| compound | symmetry | system | method | remark | E_f [eV] |
|---|---|---|---|---|---|
| Ca2CoIn8 | No. 123 | V_In[0] center (site 1 of 3), 33-site supercell, all Δμ = 0 relative to the elemental phases | DFT-LDA | doubtful: it includes the strain energy of another functional's geometry | 1.1 |
| Ta6Nb2CN3 | P2/m | neutral Ta-on-Nb antisite, 24-atom cell, from the pure elements | r2SCAN meta-GGA | - | 0.0 |